Computed values

At the HSE06 hybrid DFT level, O-site Cl in amorphous Ga-Zn mixed oxide ([Ga]:[Zn] = 5:1) (remark: a learned potential made the glass; not checked against measurements; the sites that gave a value needn't be typical) shows a standard deviation across sites of the reaction energy ΔE for V_O (q = +2) + ½Cl₂ → filled vacancy (q = +1) at E_F = E_CBM of 0.71 eV.
According to HISS, Cl on O's site in amorphous In-Ga-Zn oxide (In:Ga:Zn = 10:1:1) (remark: a learned potential made the glass; not checked against measurements; the sites that gave a value needn't be typical) has a standard deviation across sites of the reaction energy ΔE for V_O (q = 0) + ½Cl₂ → filled vacancy (q = +1) at E_F = E_CBM of 1.26 eV and a standard deviation across sites of the reaction energy ΔE for V_O (q = +2) + ½Cl₂ → filled vacancy (q = +1) at E_F = E_CBM of 0.33 eV.